Computed values

Ge1 Sb2 Se6 Si1 (No. 148), R-3 ordering, 0% unlike pairs by revPBE0 (remark: doubtful: it includes the strain energy of another functional's geometry) => relative energy E_rel (reference: R3 ordering) 1.756 meV per atom
HfTiSnS6 (R-3), R-3 order with 0% unlike pairs by rev-vdW-DF2 => relative energy E_rel (reference: R3 ordering) 4.496 meV per atom
Bi1 P3 Rh4 S4 (No. 146), P1 ordering, 50% unlike pairs by r2SCAN meta-GGA => relative energy E_rel (reference: R3 ordering) 0.004 meV per atom
Ni3 Pt1 S6 (No. 155) by HSE03 (remark: doubtful: it includes the strain energy of another functional's geometry) => relative energy E_rel (reference: R3 ordering) 2.766 meV per atom
Ca2NiPdO6 (R-3), R-3 order with 0% unlike pairs by CAM-B3LYP (remark: doubtful: it includes the strain energy of another functional's geometry) => relative energy E_rel (reference: R3 ordering) 6.313 meV per atom
Hf1 S6 Ta1 V1 (No. 148), R-3 ordering, 100% unlike pairs by SevenNet-0 (machine-learned potential) (remark: doubtful: it includes the strain energy of another functional's geometry) => relative energy E_rel (reference: R3 ordering) 0.284 meV per atom
Hf1 Se6 Sn1 Zr1 (No. 148), R-3 ordering, 100% unlike pairs by HSE06+D3 => relative energy E_rel (reference: R3 ordering) 0.068 meV per atom
Cd2 Ge1 O6 Si1 (No. 148), R-3 ordering, 100% unlike pairs by DFT (PBEsol) => relative energy E_rel (reference: R3 ordering) 0.643 meV per atom